Simulation summary

Within DFT-r2SCAN, Ba3SbO6 (space group P21/c, #14) is found to have a computed whole band gap of the insulating spin of 4.77 eV. Within r2SCAN+U, CrPaGe2O8 (space group I-4m2, #119) is found to have an electron mass (in the ab plane) of 2.5 m_e. Ga8O5(BO4)(BO3)3 (space group Cm, #8) was studied in DFT-r2SCAN, where its electrons per atom (filled shells, O 2p) equals 4.9 and its band centre from the valence band top (filled shells, O 2p) equals -3.46 eV. TlMgVCl6 (space group C2/c, #15) was studied in r2SCAN+U+rVV10 shifted to the HSE06 gap, where its refractive index at long wavelengths equals 1.82, its electronic permittivity equals 3.33, its refractive index at 589 nm equals 1.88, its birefringence at long wavelengths equals 0.037, its birefringence at 589 nm equals 0.052 and its onset of direct absorption at 1 per μm equals 2.87 eV. Pb5S2I6 (space group C2/m, #12) was studied in r2SCAN+rVV10, where its electron density of states mass equals 0.94 m_e, its effective density of conduction states at 300 K equals 2.3e+19 per cm³, its distance to the next conduction band equals 0.57 eV, its hole mass equals 1.1 m_e, its hole density of states mass equals 1.3 m_e and its effective density of valence states at 300 K equals 3.6e+19 per cm³. Pd3Te4 (space group Fd-3m, #227) was studied in r2SCAN+rVV10, where its shear modulus equals 15.9 GPa, its Young's modulus equals 44.9 GPa, its Poisson ratio equals 0.41, its density equals 7.86 g/cm³, its hydrostatic bulk modulus equals 86.0 GPa and its universal anisotropy index equals 0.05. La8GeP3Te4 (space group R-3m) was studied in r2SCAN+rVV10, where its absorption of a small sphere in water (400 to 700 nm) equals 9.6 μm²/μm³ and its absorption of a small sphere in water (700 to 1350 nm) equals 12 μm²/μm³. Cs2TlRhBr6 (space group Fm-3m, #225) was studied in r2SCAN+rVV10, where its nearest neighbours (Rh–Br) equals 2.50 Å, its nearest neighbours (Tl–Br) equals 3.03 Å and its nearest neighbours (Cs–Br) equals 3.92 Å. Sc2NiAl3 (space group P63/mmc, #194) was studied in DFT-r2SCAN, where its states at the Fermi level equals 0.67 per eV per atom. Sr3Mg4Au4 (space group Immm, #71) was studied in DFT-r2SCAN, where its interband ε2 (3 eV) equals 5.8 and its interband ε2 (5 eV) equals 4.0. Within DFT-r2SCAN, CsMn2P2 (space group I4/mmm) is found to have a reflectance (450 nm) of 26 %, a reflectance (550 nm) of 26 %, a reflectance (633 nm) of 36 % and a reflectance (650 nm) of 36 %. VNiPt2 (space group Pmmn, #59) was studied in DFT-r2SCAN, where its computed band gap equals 0.00 eV. Co2NiAl4 (space group R-3m, #166) was studied in DFT-r2SCAN, where its electrons per atom (filled shells, Co 3d) equals 8.2, its band centre from the Fermi level (filled shells, Co 3d) equals -1.51 eV, its electrons per atom (filled shells, Ni 3d) equals 8.9, its band centre from the Fermi level (filled shells, Ni 3d) equals -2.30 eV, its electrons per atom (filled shells, Al 3p) equals 2.2 and its band centre from the Fermi level (filled shells, Al 3p) equals -3.84 eV. MgAgZn3 (space group P21/m, #11) was studied in DFT-r2SCAN, where its field gradient Vzz (Mg) equals 1.03 ×10²¹ V/m², its field gradient's asymmetry (Mg) equals 0.38, its quadrupole coupling size (Mg) equals 4.94 MHz, its highest NQR line (Mg) equals 1.44 MHz, its field gradient Vzz (Ag) equals -1.31 ×10²¹ V/m² and its field gradient's asymmetry (Ag) equals 0.60. HfGe (space group P63/mmc, #194) was studied in DFT-r2SCAN, where its mean interband ε2 from 800 to 2500 nm equals 33. Rb4NpO5 (space group I4) was studied in DFT-r2SCAN, where its electron density of states mass equals 26 m_e, its effective density of conduction states at 300 K equals 3.4e+21 per cm³, its distance to the next conduction band of its spin equals 0.33 eV, its hole density of states mass equals 31 m_e, its effective density of valence states at 300 K equals 4.2e+21 per cm³ and its distance to the next valence band of its spin equals 0.62 eV.